LDA on r2SCAN+rVV10 geometries predicts that a freestanding (101)-oriented tetragonal HfO$_{2}$ (P42/nmc) thin film with a thickness of 6 cation layers (indexed on a 3.6 × 3.6 × 5.2 Å cell, 1×2 cell, bare, doped with 2 Al for Hf and 1 O vacancy per 89 Å² cell, dopants in the second cation layer) (remark: not checked against measurements; the doped film is only metastable) has a solution energy (taking up corundum and giving off monoclinic HfO2) of 0.445 eV per Al and a change on doping in the vacuum-level step (face near the dopants minus far face) of -0.73 eV.

LDA on r2SCAN+rVV10 geometries predicts that a polar o-phase (Pca21) ZrO$_{2}$ (001) film with 6 layers of metal ions and vacuum on both sides (polar axis c, 1×2 cell, with 2 × (OH⁻ added on the positive face and H⁺ added on the negative face), doped with 1 Al for Zr and 1 interstitial H per 53 Å² cell, dopants in the middle layers) (remark: not checked against measurements) has a solution energy (taking up corundum and H2O and giving off monoclinic ZrO2) of 0.412 eV per Al.